Computed values

magnesium germanium phosphide (P4̄m2, No. 115)
functional: GGA-PBEsol
volume per atom: 21.8 A^3/atom

V₃Mo₅ (P4/mmm, No. 123), -1% biaxial strain in the (001) plane
functional: SG4
volume per atom: 14.2 A^3/atom

ordered MoS₀.₅SeTe₀.₅ (Pm, No. 6)
functional: MVS
directional harmonic mean hole mass ⟨1/m_h*⟩⁻¹: 1.012 mₑ

PtCu₅ (P2/m, No. 10)
functional: GGA-PBEsol
density of states within about 0.4 eV of the Fermi energy: 0.328 states/eV per atom

ordered ZrTe₀.₅S₀.₅ (Pmc2₁, No. 26)
functional: OFR2
density of states within about 0.4 eV of the Fermi energy: 0.447 states/eV per atom

LuNi3Cu2 (P6/mmm)
functional: r²SCAN
unit cell dimension a: 4.849 Å
length of lattice vector c: 3.918 Å
density: 9.951 g/cm³
mean nearest-neighbour distance: 2.473 Å
mean interatomic distance between lutetium and its 18 nearest neighbouring atoms: 3.011 Å

TlK₂InCl₄ (P2/m, No. 10)
functional: PET-OMAD-S (machine-learned potential)
B_0: 21 GPa

Mo₂RuAl (Immm, No. 71)
functional: MS0
formation energy: -0.33 eV/atom

Zr₅TaC₂N₄ (P6̄m2, No. 187)
functional: GGA-PBEsol
elastic tensor component C33: 555.4 GPa
elastic tensor component C44: 124.0 GPa
Poisson's ratio from the Hill-averaged bulk and shear moduli: 0.250
longitudinal wave speed c_L in a polycrystal: 7.507 km/s
speed of sound (shear waves, polycrystal): 4.334 km/s
θ_D from the mean sound velocity: 628.7 K

ordered Sn₀.₆Ge₀.₄Te₂ (P3̄m1, No. 164)
functional: SOGGA
remark: doubtful: it includes the strain energy of another functional's geometry
formation energy: -0.04 eV/atom

TaHf₂S₂Se₄ (P3m1, No. 156)
functional: r²SCAN+rVV10
remark: without LO-TO splitting
highest-frequency Γ mode without LO–TO splitting: 332 cm-1

ScPd₂CuGa₂ (P3̄m1, No. 164)
functional: HSE
remark: doubtful: it includes the strain energy of another functional's geometry
formation energy: -0.73 eV/atom

Sc₂RuPd (P4/mmm, No. 123)
functional: r²SCAN
volume per atom: 17.0 A^3/atom

A15 vanadium-gallium
functional: HISS
minimum optical phonon frequency ω_min at the Γ point (imaginary modes negative): -288.6 cm-1

TaNbAsP (Pmm2)
functional: PET-OMAD-S (machine-learned potential)
minimum optical phonon frequency ω_min at the Γ point (imaginary modes negative): 63.24 cm-1

NbW4Mo (C2/m), -1.5% uniaxial strain along [010]
functional: MACE-MPA-0 (machine-learned potential)
volume per atom: 16.3 A^3/atom

Ti2NbB2 (P4/mbm), on the lattice of Ti2VB2
functional: r²SCAN
mean nearest-neighbour distance: 2.121 Å
average distance from the Nb site to its 12 nearest neighbors: 2.600 Å

Ag2InGaSe4 (I-4)
functional: GGA-PBEsol
remark: without LO-TO splitting
highest-frequency Γ mode without LO–TO splitting: 233 cm-1

ZrAgSn (I4mm, No. 107)
functional: GGA-PBEsol
volume per atom: 20.4 A^3/atom

KRbAg₂ZrTe₄ (P2, No. 3)
functional: SG4
formation energy: -0.69 eV/atom

La₂Al₂Te (R3̄m, No. 166)
functional: HSE
minimum optical phonon frequency ω_min at the Γ point (imaginary modes negative): 96.98 cm-1

SrMg3SnN4 (Cm), +2.25% biaxial strain in the (001) plane
functional: HSE
volume per atom: 14.4 A^3/atom

BaMg₂As₂ (I4/mmm, No. 139)
functional: HSE
calculated electronic band gap: 1.12 eV

CsKO₂Cl (Cm, No. 8), on the lattice of CsRbO2Cl
functional: WC
density of states within about 0.2 eV of the Fermi energy: 1.909 states/eV per atom

GeSiC (P3m1, No. 156), at 9 GPa
functional: GFN1-xTB (tight binding)
density of states within about 0.2 eV of the Fermi energy: 0.228 states/eV per atom

Cs₂TlVSe₄ (I4̄2m, No. 121), at 0.5 GPa
functional: HSE
calculated minimum direct band gap: 2.488 eV

NbMoN (P4/nmm)
functional: r²SCAN+SOC
formation energy: -0.90 eV/atom

AuCu5In2 (I4/mmm)
functional: MACE-MPA-0 (machine-learned potential)
B_0: 111 GPa

TiPt₂S₂Se₄ (P3m1, No. 156)
functional: r²SCAN+D3(BJ)
remark: without LO-TO splitting
highest-frequency Γ mode without LO–TO splitting: 331 cm-1

ordered Ge₀.₂₅Si₀.₇₅ (P4̄m2, No. 115), at 2 GPa
functional: r²SCAN
unit cell dimension a: 3.857 Å
length of lattice vector c: 5.447 Å
density: 3.215 g/cm³
mean nearest-neighbour distance: 2.353 Å
shortest center-to-vertex distance in the Ge coordination polyhedron: 2.377 Å
longest Ge–X distance (X = first-shell neighbor): 2.377 Å

AlB3N4 (P-4m2)
functional: r²SCAN+D3(BJ)
calculated electronic band gap: 3.93 eV

In₄Al₂AsPSb₄ (C2, No. 5)
functional: r²SCAN
calculated electronic band gap: 0.42 eV